Calculated properties

Task: estimate the PBEsol ΔSCF on r2SCAN+rVV10 geometries result for a C atom (in a molecule with no bond to the surface; bonded to 2 C and 2 Co) of intact adsorbed dicobalt hexacarbonyl tert-butylacetylene on non-crystalline SiO₂ carrying 4.1 Si-CH₃ terminations per nm² of surface (adsorbate coverage of 0.69 per nm²) (remark: its lab check passed, but had no case like this; one small patch, and a learned potential made the glass).
Answer: C 1s core ionization energy (relative to the vacuum level of the surface with no adsorbate, calibrated using one experimental peak) 289.58 eV

Task: estimate the PBEsol ΔSCF on r2SCAN+rVV10 geometries result for a C atom (in C6H16NSi; bonded to 3 H and C; one of 4 alike) of reacted SiH3(NiPr2) (split into C6H16NSi (on O) and H (on Mo)) on O(2×1)/Mo(110) with threefold-hollow adsorption at θ_O = 0.5 (adsorbate coverage of 0.89 per nm²) (remark: its lab check passed, but had no case like this; other products may be lower; the hole is probably overscreened in this small cell).
Answer: C 1s binding energy (referenced to the Fermi level, calibrated to one measured line) 285.28 eV